crystal & case & functional & result \\
\hline
Sn_3 on clean RuAl(110) & lowest flat-lying form & DFT (PBEsol) & d_min(Sn-Sn) in the cluster 3.15 Å; shortest interatomic distance to Ru in the surface 2.59 Å; sum of the Bader charges of the cluster atoms 0.79 e; cluster-projected net spin moment, Hirshfeld scheme 0.0 μ_B; metal–support adhesion energy of the whole cluster, with the free cluster held in its adsorbed shape (positive if bound) 9.59 eV \\
Ir(111)-supported Sn3 cluster & lowest flat-lying form & r2SCAN+rVV10 & d_min(Sn-Sn) in the cluster 3.36 Å; shortest interatomic distance to Ir in the surface 2.66 Å; sum of the Bader charges of the cluster atoms 1.77 e; cluster-projected net spin moment, Hirshfeld scheme 0.0 μ_B; metal–support adhesion energy of the whole cluster, with the free cluster held in its adsorbed shape (positive if bound) 11.75 eV \\